r2SCAN meta-GGA predicts that HfPdPt in #164 has a λ_dip (reflectance) of 600 nm and a reflectance at the dip of 45 %.